Compound; Space group; Case; experiment; Method; Remark; Transverse sound velocity vt of the polycrystalline aggregate [km s⁻¹]; Debye temperature derived from elastic moduli [K]
Pt5Re3; Cmmm; -; -; PBEsol; -; 2.615; 354.9
Bi3Sc4Se; Pm-3m; Immm order with 50% unlike pairs; -; SevenNet-0 (machine-learned potential); -; 1.791; 202.6
B2Al4As5P; P3m1; -; -; r2SCAN; -; 3.771; 463.1
Y3Co3In; Cmcm; -; -; r2SCAN; -; 2.092; 255.3
Cd3MgSeTe3; Cm; -; -; PBEsol; -; 1.578; 166.1
Ti2Zr2Si3GeTe4; Pm; -; -; PET-MAD-S 1.6 (machine-learned potential); doubtful: it relaxed to a cell whose proportions differ from the given one's by over 8%; 2.254; 263.8
Pb2CaTe2Se; Immm; -; -; PBEsol; -; 1.906; 200.5
GaAlSc6O; P4/nmm; -; -; SevenNet-0 (machine-learned potential); -; 2.897; 367.3
Al2Ga2S5Se; C2; -; -; r2SCAN; -; 3.306; 418.1
Ni4Mo; R-3m; on the lattice of MoPd4; -; PBEsol; -; 1.536; 207.7
SnIn4Sb2Se; Ama2; -; -; PET-OMAD-S (machine-learned potential); -; 1.665; 172.4
UAsTe; P4/nmm; -; -; r2SCAN; -; 2.055; 228.8
InSc3N4; Imm2; on the lattice of GaSc3N4; -; r2SCAN; -; 3.440; 492.4
MnV; Imma; -; -; PBEsol; -; 3.943; 581.6
VTi2Si2C5; P3m1; -; -; r2SCAN; -; 4.409; 649.0
SnZnAs2; Ama2; -; SnZnAs2 (I-42d): transverse speed of sound = 2.49 km/s, Debye temperature = 270 K (from elastic constants); PET-OMAD-S (machine-learned potential); -; 2.262; 256.7